Calculated properties

[r²SCAN] rhombohedral FOY (R-3m), Si interstitial (Si(i)): nearest-neighbour distance dNN of Si (neighbour: O), charge +2 = 1.72 Å, nearest-neighbour distance dNN of Si (neighbour: O), charge 0 = 1.77 Å, nearest-neighbour distance dNN of Si (neighbour: O), charge -2 = 1.78 Å
[r²SCAN] orthorhombic ordered Hf0.5Zr0.5O2 (Cmmm), substitutional Si on the Zr site (Si(Zr)) (remark: this charge state isn't settled): nearest-neighbour distance dNN of Si (neighbour: O), charge -1 = 1.83 Å, Δr(Si) from the lattice site, q = -1 = 0.04 Å
[DD-RSH-CAM] monoclinic O2Zr, substitutional Si on the Zr site (Si(Zr)) (remark: this charge state isn't settled): nearest-neighbour distance dNN of Si (neighbour: O), charge +4 = 1.67 Å, Δr(Si) from the lattice site, q = +4 = 0.59 Å, nearest-neighbour distance dNN of Si (neighbour: O), charge +3 = 1.68 Å, Δr(Si) from the lattice site, q = +3 = 0.53 Å, nearest-neighbour distance dNN of Si (neighbour: O), charge +2 = 1.63 Å, Δr(Si) from the lattice site, q = +2 = 0.20 Å
[r²SCAN] cubic Dy2O3, substitutional Si on the O site (Si(O)) (remark: this charge state isn't settled): nearest-neighbour distance dNN of Si (neighbour: O), charge +3 = 1.69 Å, Δr(Si) from the lattice site, q = +3 = 2.43 Å, nearest-neighbour distance dNN of Si (neighbour: O), charge 0 = 1.82 Å, Δr(Si) from the lattice site, q = 0 = 1.44 Å, nearest-neighbour distance dNN of Si (neighbour: Dy), charge -2 = 2.52 Å, Δr(Si) from the lattice site, q = -2 = 0.85 Å
[HSE] ceria (CeO2), Si interstitial (Si(i)) (remark: this charge state isn't settled): nearest-neighbour distance dNN of Si (neighbour: O), charge +4 = 1.64 Å, nearest-neighbour distance dNN of Si (neighbour: O), charge +3 = 1.64 Å
[HSE] hexagonal GeO2, Si interstitial (Si(i)) (remark: the guest may have taken a host atom's site; this charge state isn't settled): nearest-neighbour distance dNN of Si (neighbour: O), charge +4 = 1.58 Å, nearest-neighbour distance dNN of Si (neighbour: O), charge +2 = 1.59 Å
[DD-RSH-CAM] monoclinic HfO2 (P21/c), Si on Hf's site: nearest-neighbour distance dNN of Si (neighbour: O), charge -1 = 1.66 Å, Δr(Si) from the lattice site, q = -1 = 0.62 Å, nearest-neighbour distance dNN of Si (neighbour: O), charge -2 = 1.74 Å, Δr(Si) from the lattice site, q = -2 = 0.51 Å